Simulation summary

gas-phase addition of CH4 to MoO2Br2 to form Mo(CH3O)(OH)Br2; transition-state theory with Eckart tunneling on PBE0-D3(BJ)//ωB97X-D3(BJ) (remark: not checked against measurements; needs a change of spin, so may be far slower; may be far slower at low pressure; a path in another spin may be far faster); log10 of the high-pressure-limit rate constant (cm³ molecule⁻¹ s⁻¹) for the singlet pathway at 100 °C -58.0; log10 of the high-pressure-limit rate constant (cm³ molecule⁻¹ s⁻¹) for the singlet pathway at 200 °C -48.5; log10 of the high-pressure-limit rate constant (cm³ molecule⁻¹ s⁻¹) for the singlet pathway at 300 °C -42.3; log10 of the high-pressure-limit rate constant (cm³ molecule⁻¹ s⁻¹) for the singlet pathway at 400 °C -38.0